First-principles data

At the MACE-MPA-0 (machine-learned potential) level, tetragonal Cu2SiS4 [I-42m, tetragonal] (remark: doubtful: it relaxed to a cell whose proportions differ from the given one's by over 8%) shows a G_Hill of 17.91 GPa, a Hill Young's modulus EH of 46.72 GPa, a C11 of 52.00 GPa, a C12 of 24.75 GPa, a C13 of 38.12 GPa and a C33 of 64.30 GPa.
At the DFT-HSE06 level, tetragonal FeIn5 [I4/mcm, tetragonal] shows a net spin moment of 0.5 Bohr magnetons per atom.